First-principles data

Task: estimate the r2SCAN on HSE06 geometries result for a defect pair of an Al-on-Hf substitution and a missing O atom in polar orthorhombic HfO₂ (Pca2₁, No. 29) (charge 0, spin 1/2, on the O site with 4 Hf at a mean 2.18 Å, about C1 symmetry, nucleus: O with 4 Hf at 2.12 to 2.22 Å, 2.21 Å from the atom with the most spin) (remark: the electron may be partly the host's own; in a test radical the isotropic part was over 25% off the all-electron value).
Answer: ¹⁷O isotropic hyperfine coupling constant -17.6 MHz and anisotropic part b of the ¹⁷O hyperfine interaction (A∥ = a_iso + 2b) -4.20 MHz

Q: What does DD-PBE0 on HSE06 geometries give for a defect pair of a C-on-Al substitution and a Ca-on-Al substitution in alpha-Al₂O₃ (R3̄c, No. 167) (charge -3, spin 1/2, about C1 symmetry, nucleus: O with 1 C at 1.41 Å, 2 Al at 1.85 to 1.92 Å and 1 Ca at 2.12 Å, 1.41 Å from the atom with the most spin)?
A: The ¹⁷O isotropic hyperfine coupling constant is -17.0 MHz, the anisotropic part b of the ¹⁷O hyperfine interaction (A∥ = a_iso + 2b) is -11.2 MHz, the ¹⁷O nuclear quadrupole coupling e²Qq/h is -7.82 MHz and the Voronoi spin population of the atom is 0.060 electrons.

Task: estimate the DFT-HSE06 result for Zn on Ga's site next to a vacancy of O in beta-Ga2O3 (C2/m) (charge 0, spin 1/2, on the O site with 3 Ga at a mean 1.91 Å and the Ga site with 6 O at a mean 2.00 Å, about C1 symmetry, nucleus: O with 3 Ga at 1.88 to 2.03 Å and 1 Zn at 2.16 Å, 4.27 Å from the atom with the most spin) (remark: this charge is never the stable one).
Answer: ¹⁷O isotropic hyperfine coupling constant -18.1 MHz, anisotropic part b of the ¹⁷O hyperfine interaction (A∥ = a_iso + 2b) -1.94 MHz, ¹⁷O nuclear quadrupole coupling e²Qq/h -3.24 MHz, η_EFG 0.62, Voronoi spin population of the atom 0.014 electrons and spin-up minus spin-down s occupation in the atom's PAW sphere 0.002 electrons

Task: estimate the r2SCAN on HSE06 geometries result for a Sn-on-La substitution in A-type La₂O₃ (charge 0, spin 1/2, about C3v symmetry, nucleus: O with 5 La at 2.42 to 2.83 Å, 3.21 Å from the atom with the most spin, mean of 3 alike) (remark: this charge is never the stable one; in a test radical the isotropic part was over 25% off the all-electron value).
Answer: ¹⁷O isotropic hyperfine coupling constant -14.6 MHz and anisotropic part b of the ¹⁷O hyperfine interaction (A∥ = a_iso + 2b) -4.65 MHz

Task: estimate the DFT-HSE06 result for a P-on-Si substitution in ZrSiO₄ (I4₁/amd, No. 141) (charge 0, spin 1/2, about Cs symmetry, nucleus: O with 1 Si at 1.61 Å and 2 Zr at 2.19 to 2.21 Å, 2.21 Å from the atom with the most spin, mean of 2 alike) (remark: this charge is never the stable one).
Answer: ¹⁷O isotropic hyperfine coupling constant 6.21 MHz, anisotropic part b of the ¹⁷O hyperfine interaction (A∥ = a_iso + 2b) -1.75 MHz, Voronoi spin population of the atom 0.041 electrons, spin-up minus spin-down s occupation in the atom's PAW sphere -0.001 electrons and spin-up minus spin-down p occupation in the atom's PAW sphere 0.001 electrons

Q: What does DD-PBE0 on HSE06 geometries give for a Pd-on-Zr substitution in m-ZrO₂ (charge -3, spin 1/2, about C1 symmetry, nucleus: O with 3 Zr at 2.12 to 2.17 Å and 1 Pd at 2.26 Å, 2.26 Å from the atom with the most spin)?
A: The ¹⁷O isotropic hyperfine coupling constant is -53.0 MHz, the anisotropic part b of the ¹⁷O hyperfine interaction (A∥ = a_iso + 2b) is -12.2 MHz and the Voronoi spin population of the atom is 0.072 electrons.

Task: estimate the PBEsol on HSE06 geometries result for Ru on Ti's site in tetragonal SrTiO3 (I4/mcm) (charge 0, spin 1, about C1 symmetry, nucleus: O with 1 Ti at 1.89 Å, 1 Ru at 2.00 Å and 3 Sr at 2.68 to 2.78 Å, 2.0 Å from the atom with the most spin) (remark: some of the distortion may be the host's own).
Answer: ¹⁷O isotropic hyperfine coupling constant 0.32 MHz, anisotropic part b of the ¹⁷O hyperfine interaction (A∥ = a_iso + 2b) -2.73 MHz, ¹⁷O nuclear quadrupole coupling e²Qq/h -3.37 MHz and Voronoi spin population of the atom 0.040 electrons

Q: What does PBEsol on HSE06 geometries give for a Co-on-Hf substitution in HfZrO₄ (Pc, No. 7) (polar orthorhombic phase, Hf and Zr in alternate (001) planes, charge +1, spin 1, about C1 symmetry, nucleus: O with 1 Co at 1.89 Å, 1 Zr at 2.48 Å and 1 Hf at 2.55 Å, 1.89 Å from the atom with the most spin) (remark: a lower, rearranged state exists; the ground state is unsure; another electronic state than HSE06's)?
A: The ¹⁷O isotropic hyperfine coupling constant is -14.2 MHz, the anisotropic part b of the ¹⁷O hyperfine interaction (A∥ = a_iso + 2b) is -36.0 MHz, the ¹⁷O nuclear quadrupole coupling e²Qq/h is -4.73 MHz and the Voronoi spin population of the atom is 0.659 electrons.